DFT results

- WAs in Pnma: rSCAN (remark: doubtful: it includes the strain energy of another functional's geometry) formation enthalpy 0.0 eV atom⁻¹
- Cd3Zn3SeSTe4 in Pm, 1 + 1 superlattice: LDA (remark: doubtful: it includes the strain energy of another functional's geometry) formation enthalpy -0.4 eV atom⁻¹
- ZrTaV2GeSi in P4mm, tetragonal, m/n superlattice, m = 1, n = 1: LAK (remark: doubtful: it includes the strain energy of another functional's geometry) formation enthalpy -0.6 eV atom⁻¹
- AgScS2 in I-42d, tetragonal: PBEsol formation enthalpy -1.1 eV atom⁻¹
- LaScZr2P4 in P21/m, monoclinic, m/n superlattice, m = 2, n = 2: HSE06 (remark: doubtful: it includes the strain energy of another functional's geometry) formation enthalpy -1.6 eV atom⁻¹
- KNaCd2Bi2 in P-3m1, trigonal: BEEF-vdW (remark: doubtful: it includes the strain energy of another functional's geometry) formation enthalpy -0.3 eV atom⁻¹
- Ir2GaSn in P-6m2, hexagonal: MS2 (remark: doubtful: it includes the strain energy of another functional's geometry) formation enthalpy -0.2 eV atom⁻¹
- TaNbCr2C2 in P3m1, trigonal: PBEsol formation enthalpy -0.3 eV atom⁻¹